With r2SCAN, we obtain for AuIn2 [Fm-3m] (remark: without LO-TO splitting) a maximum zone-center phonon frequency (no LO-TO splitting) of 119 cm-1.

Calculations on Ba2AgO2F [R-3m, rhombohedral] with PBEsol yield a formation energy of -2.35 eV/atom.